DFT results

With PBEsol, we obtain for a neutral mercury vacancy (VHg) in CsNaHgTe2 (I-4m2) (45-atom cell, chemical potentials of the pure elements) a formation energy of 1.76 eV. With HSE06, we obtain for a neutral As vacancy (site 2 of 3) in In3Ga4As7 (R3) (28-atom cell, from the pure elements) (remark: doubtful: it includes the strain energy of another functional's geometry) a formation energy of 3.98 eV. With TM, we obtain for a neutral niobium vacancy (VNb) in Nb2Pt9Au (P4/mmm) (24-atom cell, chemical potentials of the pure elements) (remark: doubtful: it includes the strain energy of another functional's geometry) a formation energy of 4.10 eV. Calculations on a neutral gallium vacancy (VGa) (site 6 of 6) in Ga6Al2NP7 (Pm) (32-atom cell, chemical potentials of the pure elements) with PBEsol yield a formation energy of 4.38 eV.